DFT results

With PET-OMat-S (machine-learned potential), we obtain for LaMgGa2Al (I-4m2) a ΔEf of -0.5 eV atom⁻¹.
Calculations on NiSiGe (F-43m, No. 216) with LAK yield a ΔEf of -0.1 eV atom⁻¹.
With PET-OMAD-S (machine-learned potential), we obtain for ZrMgSi (P-6m2, No. 187) (remark: doubtful: it relaxed to a cell whose proportions differ from the given one's by over 8%) a ΔEf of -0.3 eV atom⁻¹.
Calculations on SnPtS2Se2 (C2, No. 5) with PET-OMAD-S (machine-learned potential) yield a ΔEf of -0.2 eV atom⁻¹.
Calculations on ScNiCuZn (F-43m, No. 216) with GGA-PBEsol yield a ΔEf of -0.3 eV atom⁻¹.
Calculations on Y2HfInN (P4/mmm, No. 123) with GGA-PBEsol yield a ΔEf of -1.0 eV atom⁻¹.
Calculations on PtPdGe4 (P4/mmm) with GGA-PBEsol yield a ΔEf of -0.3 eV atom⁻¹.
With HSE, we obtain for Li2SrTiO4 (I-42m, No. 121) a ΔEf of -2.8 eV atom⁻¹.
Calculations on W3Cu (Pm-3n) with DFT-LDA yield a ΔEf of 0.3 eV atom⁻¹.
With optB88-vdW, we obtain for LaPdIn2Si (Imm2, No. 44) a ΔEf of -0.5 eV atom⁻¹.
Calculations on PbCd2S3 (Imm2) with TPSS (remark: doubtful: it includes the strain energy of another functional's geometry) yield a ΔEf of -0.5 eV atom⁻¹.
Calculations on SrCu5 (F-43m, No. 216) with r2SCAN+SOC yield a ΔEf of 0.1 eV atom⁻¹.
With SCAN+rVV10, we obtain for YRe2Ga2C (P4/mmm, No. 123) (remark: doubtful: it includes the strain energy of another functional's geometry) a ΔEf of -0.3 eV atom⁻¹.
Calculations on Cs2Ga2Bi2O (C2/m, No. 12) with SCAN+rVV10 yield a ΔEf of -0.8 eV atom⁻¹.
Calculations on ordered ZrTaAl0.75Ga0.25 (Amm2, No. 38) with PET-OMAD-S (machine-learned potential) yield a ΔEf of -0.3 eV atom⁻¹.
With DFT-LDA, we obtain for In4SbPBi2 (I-4) a ΔEf of -0.1 eV atom⁻¹.
Calculations on B6Sb5P (P31m) with GGA-PBEsol yield a ΔEf of 0.3 eV atom⁻¹.
Calculations on Ca2Sc2O5 (C2/m, No. 12) with r²SCAN yield a ΔEf of -3.5 eV atom⁻¹.
Calculations on ordered Hf0.5Ti0.5SiC2 (P3m1, No. 156) with AM05 yield a ΔEf of 0.0 eV atom⁻¹.
Calculations on TaNbVSi6 (P2) with rev-vdW-DF2 (remark: doubtful: it includes the strain energy of another functional's geometry) yield a ΔEf of -0.4 eV atom⁻¹.
Calculations on Pt3TeSSe4 (P3m1) with MS0 (remark: doubtful: it includes the strain energy of another functional's geometry) yield a ΔEf of -0.4 eV atom⁻¹.
With r²SCAN, we obtain for NaLa2AgTe4 (P2/m, No. 10) a ΔEf of -1.4 eV atom⁻¹.
With SevenNet-0+D3(BJ) (machine-learned potential), we obtain for RbKS (P4/nmm) a ΔEf of -1.2 eV atom⁻¹.
With HSE, we obtain for ScPtCuIn (F-43m, No. 216) a ΔEf of -0.8 eV atom⁻¹.
Calculations on Hf2Zr2CN3 (Pmmm, No. 47) with PET-OMAD-S (machine-learned potential) yield a ΔEf of -1.7 eV atom⁻¹.
Calculations on V6IrAu (Pm-3, No. 200) with MACE-MPA-0 (machine-learned potential) yield a ΔEf of -0.3 eV atom⁻¹.
Calculations on Ca2Au2SeTeF2 (P4mm) with r²SCAN yield a ΔEf of -2.0 eV atom⁻¹.
Calculations on TaW4Ti (Cmm2, No. 35) with r²SCAN yield a ΔEf of 0.0 eV atom⁻¹.
With MS-PBEl, we obtain for TiGeO4 (I-4m2, No. 119) a ΔEf of -2.3 eV atom⁻¹.
Calculations on ScZrV2P2 (I4mm, No. 107) with RPA@r2SCAN yield a ΔEf of -1.2 eV atom⁻¹.
With PET-OMat-S (machine-learned potential), we obtain for ZrWSi (Fmmm, No. 69) a ΔEf of -0.4 eV atom⁻¹.
With GGA-PBEsol, we obtain for TaNb2Si2 (P4/mbm, No. 127) a ΔEf of -0.7 eV atom⁻¹.